Computed values

Calculations on CsK2LiCl4 (space group Cmmm) with HISS+SOC yield a computed energy gap of 6.76 eV.

With PBEsol, we obtain for Hf2TiTaN (space group P4/mmm) a C33 of 277.9 GPa, a C44 of 115.1 GPa, a Drude ħω_p (rms average over x, y and z) of 4.561 eV, a basal-plane Drude plasma energy ħω_p of 4.606 eV, a c-axis unscreened plasma energy of 4.472 eV and a ρ0λ averaged over transport directions of 10.98 10⁻¹⁶ Ω m².